First-principles data

SbAs2Se6 [C2/c] was studied in r²SCAN+rVV10, where its mean net atomic charge of Sb from Bader analysis equals 1.03 e, its mean net atomic charge of As from Bader analysis equals 0.57 e and its mean net atomic charge of Se from Bader analysis equals -0.36 e.

VCo2Pt6 intermetallic [C2/m] was studied in r2SCAN, where its mean net atomic charge of V from Bader analysis equals 1.36 e, its mean net atomic charge of Co from Bader analysis equals 0.55 e and its mean net atomic charge of Pt from Bader analysis equals -0.41 e.

NbAu8Al2 intermetallic [C2/m] was studied in r2SCAN, where its mean net atomic charge of Nb from Bader analysis equals 1.23 e, its mean net atomic charge of Au from Bader analysis equals -0.61 e and its mean net atomic charge of Al from Bader analysis equals 1.82 e.

Ba2PdCu [R3m] was studied in r²SCAN+rVV10, where its mean net atomic charge of Ba from Bader analysis equals 0.81 e, its mean net atomic charge of Pd from Bader analysis equals -1.13 e and its mean net atomic charge of Cu from Bader analysis equals -0.50 e.

Within r²SCAN+rVV10, C10H10Br4Cl2N2O2U [P-1] is found to have a mean net atomic charge of Cl from Bader analysis of -0.17 e.

Ba3Ag3Au2 intermetallic [Cmcm] was studied in r2SCAN, where its mean net atomic charge of Ba from Bader analysis equals 1.27 e, its mean net atomic charge of Ag from Bader analysis equals -0.62 e and its mean net atomic charge of Au from Bader analysis equals -0.98 e.

the yttrium silver sulfide YAgS2 [Pnma] was studied in r2SCAN, where its mean net atomic charge of Ag from Bader analysis equals 0.39 e, its mean net atomic charge of Y from Bader analysis equals 2.06 e and its mean net atomic charge of S from Bader analysis equals -1.23 e.

the scandium palladium phosphide Sc2Pd8P [Immm] was studied in r2SCAN, where its mean net atomic charge of Sc from Bader analysis equals 1.66 e, its mean net atomic charge of Pd from Bader analysis equals -0.43 e and its mean net atomic charge of P from Bader analysis equals 0.09 e.

Pd5GeBi [P4/mmm] was studied in r2SCAN, where its mean net atomic charge of Pd from Bader analysis equals -0.23 e, its mean net atomic charge of Ge from Bader analysis equals 0.52 e and its mean net atomic charge of Bi from Bader analysis equals 0.61 e.

Within r2SCAN, SrGa2As2O7 [R32] is found to have a mean net atomic charge of Sr from Bader analysis of 1.72 e, a mean net atomic charge of Ga from Bader analysis of 1.95 e, a mean net atomic charge of As from Bader analysis of 1.77 e and a mean net atomic charge of O from Bader analysis of -1.31 e.

Within r2SCAN, WPdAu intermetallic [P4/nmm] is found to have a mean net atomic charge of W from Bader analysis of 0.43 e, a mean net atomic charge of Pd from Bader analysis of -0.33 e and a mean net atomic charge of Au from Bader analysis of -0.10 e.

Within r2SCAN, Ba2Pd(PO4)2 [C2/m] is found to have a mean net atomic charge of Ba from Bader analysis of 1.69 e, a mean net atomic charge of Pd from Bader analysis of 0.98 e, a mean net atomic charge of P from Bader analysis of 3.85 e and a mean net atomic charge of O from Bader analysis of -1.51 e.

Within r2SCAN, the niobium gold carbide Nb3AuC [Cmcm] is found to have a mean net atomic charge of Nb from Bader analysis of 1.20 e, a mean net atomic charge of Au from Bader analysis of -1.64 e and a mean net atomic charge of C from Bader analysis of -1.97 e.

Within r2SCAN, CaMnOSe [Pca21] is found to have a mean net atomic charge of Ca from Bader analysis of 1.52 e, a mean net atomic charge of Mn from Bader analysis of 1.34 e, a mean net atomic charge of O from Bader analysis of -1.42 e and a mean net atomic charge of Se from Bader analysis of -1.44 e.

the lithium gold oxide Li3AuO3 [P4_2/mnm] was studied in r2SCAN, where its mean net atomic charge of Li from Bader analysis equals 0.89 e, its mean net atomic charge of Au from Bader analysis equals 1.03 e and its mean net atomic charge of O from Bader analysis equals -1.23 e.

Within r2SCAN, KUNbO6 [Pnma] is found to have a mean net atomic charge of K from Bader analysis of 0.89 e, a mean net atomic charge of U from Bader analysis of 3.05 e, a mean net atomic charge of Nb from Bader analysis of 2.89 e and a mean net atomic charge of O from Bader analysis of -1.14 e.